Computed values

According to rev-vdW-DF2, (CH3)2NNH2 adsorbed on Rh(111) precovered with 7.9 NH per nm² (1.01 nm² cell) has a maximum C-N bond length within the adsorbate of 1.46 Å and a N–N bond length in the adsorbate of 1.43 Å.
According to rev-vdW-DF2, Nb(CH3NCH2)(N(CH3)2)4 adsorbed on Si-terminated NbSi2(10-12) has a maximum C-N bond length within the adsorbate of 1.48 Å.
At the rev-vdW-DF2 level, Ti(N(CH3)2)4 adsorbed on Si-terminated C54-TiSi2(111) precovered with 17.6 Ti per nm² (1.82 nm² cell) (remark: the program warned about an electronic state) shows a maximum C-N bond length within the adsorbate of 1.48 Å.
According to rev-vdW-DF2, Al(iPr-amd)Cl adsorbed on Al/Co-terminated CoAl(110) (iPr-amd: N,N'-diisopropylacetamidinate) (remark: the program warned about an electronic state) has a maximum C-N bond length within the adsorbate of 1.46 Å and an Al–Cl bond length in the adsorbate of 2.32 Å.